Task: estimate the r²SCAN result for hexagonal LiBi in P6_3/mmc, #194.
Answer: average volume per atom 23.2 Å3/atom

Q: What does r²SCAN+D3(BJ) give for W3TaS2Se4Te2 in P3m1 (P3m1 order with 0% unlike pairs)?
A: The a-axis length is 3.353 Å, the cell length c is 26.29 Å, the mass per unit volume is 8.874 g/cc and the avg. NN distance r_NN is 2.565 Å.

Q: What does GGA-PBEsol give for trigonal W3TiC2Ge2 in P3m1, #156 (keeping the Nb3TiC2Ge2 lattice)?
A: The electronic density of states near the Fermi level (within about 0.2 eV) is 0.420 states/eV per atom, the arithmetic mean of the Voigt and Reuss shear moduli is 75.72 GPa, the E_Hill is 197.4 GPa, the single-crystal elastic constant C11 is 264.8 GPa, the single-crystal elastic constant C12 is 113.8 GPa and the single-crystal elastic constant C13 is 125.8 GPa.

Q: What does HSE give for tetragonal BaSr2Sc2O6 in I4/mmm, #139?
A: The formation enthalpy is -3.16 eV/atom.

Task: estimate the HSE result for SnGeSe3 in P-31m (remark: doubtful: it includes the strain energy of another functional's geometry).
Answer: formation enthalpy -0.29 eV/atom

Task: estimate the PBEsol+DMFT result for VCu3 in Pm-3m (on the lattice of VIr3).
Answer: largest persistent d-electron local moment in the paramagnet 3.153 μ_B and largest instantaneous d-shell magnetic moment 3.371 μ_B

Q: What does r²SCAN give for tetragonal Cu6Si in P4/mmm, #123?
A: The average volume per atom is 12.5 Å3/atom.

Task: estimate the v2-sregTM result for rhombohedral SrMgPt4Sn2 in R-3m, #166 (under uniaxial strain of +1.5% in the [0001] direction, other dimensions fixed).
Answer: electronic density of states near the Fermi level (within about 0.2 eV) 0.358 states/eV per atom

Task: estimate the GFN1-xTB (tight binding) result for Pd6Se in R-3m (-2% uniaxial strain along [1-100]).
Answer: average volume per atom 15.7 Å3/atom

Q: What does r²SCAN give for cubic NbSn in P2_13, #198?
A: The formation enthalpy is -0.11 eV/atom.

Task: estimate the r²SCAN result for W3MoO12 in I4mm (at 12 GPa).
Answer: average volume per atom 13.2 Å3/atom

Task: estimate the MACE-MPA-0 (machine-learned potential) result for rhombohedral Nb2PtCo3 in R-3m, #166 (+2% [1-100] uniaxial strain).
Answer: average volume per atom 13.8 Å3/atom

Task: estimate the rev-vdW-DF2 result for hexagonal Zr6PdBi2 in P-62m, #189.
Answer: electronic density of states near the Fermi level (within about 0.2 eV) 0.738 states/eV per atom

Task: estimate the DFT-LDA result for Pb3YTe4 in Cmmm (remark: doubtful: it includes the strain energy of another functional's geometry).
Answer: formation enthalpy -0.57 eV/atom

Task: estimate the r²SCAN result for Au5Al3 in P4/mmm.
Answer: average volume per atom 16.4 Å3/atom

Task: estimate the revTPSS result for monoclinic ordered Hf0.25Zr0.75O2 in C2/m, #12 (keeping the HfTi3O8 lattice) (remark: doubtful: a control may not isolate what it is meant to, or may not be quite as described).
Answer: hole eff. mass (directional harmonic avg.) 1.607 m_e